{"compound": "GeHfCSn", "space_group": "P3m1", "method": "MACE-MPA-0 (machine-learned potential)", "lowest optical phonon at the zone centre (negative if imaginary) [cm⁻¹]": -45.32}
{"compound": "SnGe3O8", "space_group": "P2", "system": "+2% uniaxial strain along [001]", "method": "r²SCAN", "energy relative to the unstrained cell [meV/atom]": 3.946, "uniaxial stress, positive in tension [GPa]": 6.685}
{"compound": "Zn5S4Se", "space_group": "R3m", "method": "r²SCAN+D4", "computed band gap [eV]": 2.24}
{"compound": "Li8SiGeO8", "space_group": "Amm2", "method": "PET-MAD-S 1.6 (machine-learned potential)", "volume [Å³/atom]": 9.2}
{"compound": "TiSi2O6", "space_group": "C2", "system": "+1% biaxial strain in the (100) plane", "method": "HSE", "computed smallest direct gap [eV]": 6.072}
{"compound": "ZrHfO4", "space_group": "C2/m", "method": "GGA-PBEsol", "volume [Å³/atom]": 14.1}
{"compound": "PtNi3Zn4", "space_group": "R3", "method": "PET-OMat-S (machine-learned potential)", "remark": "without LO-TO splitting", "highest zone-center phonon [cm-1]": 254}
{"compound": "ZnMgSe2", "space_group": "P63mc", "system": "+3.6% biaxial strain in the (0001) plane", "method": "PET-OMat-S+D3(BJ) (machine-learned potential)", "energy relative to the unstrained cell [meV/atom]": 18.06, "mean in-plane stress, positive in tension [GPa]": 3.149}
{"compound": "ThSbTe", "space_group": "P4/nmm", "method": "r²SCAN", "density [g/cm³]": 8.802, "mean distance to the nearest neighbour [Å]": 3.241, "lattice constant a [Å]": 4.449, "lattice constant c [Å]": 9.176, "mean distance from the Te site to its 5 nearest neighbours [Å]": 3.311}
{"compound": "IrCoMo", "space_group": "Imma", "method": "SevenNet-l3i5 (machine-learned potential)", "bulk modulus [GPa]": 262}
{"compound": "GaIn2P3", "space_group": "Imm2", "system": "on the lattice of In2GaAs3", "method": "DFT-LDA", "elastic Debye temperature [K]": 325.4}
{"compound": "Sb2CO5", "space_group": "Imm2", "method": "SevenNet-0+D3(BJ) (machine-learned potential)", "lowest optical phonon at the zone centre (negative if imaginary) [cm⁻¹]": -238.4}